α-cristobalite SiO2(101) with a single-silanol density of 4.9 nm⁻², band of the rock of CH3 bonded to Si (the highest in wavenumber of 3 such; 3 modes per cell) at the reacting site after the step Hf-O-H* + SiMe3(NMe2) → Hf-O-SiMe3* + HNMe2 (earlier: HfCl4 binds at O-H and loses Cl as HCl, then H2O replaces the grafted group's Cl with OH, releasing HCl (three times)), 1.6 nm² cell
functional: rev-vdW-DF2
remark: not checked against measurements; another conformer than in r2SCAN+rVV10; the product may have lower forms
per-cell infrared absorption intensity for light polarized normal to the surface: 90 km/mol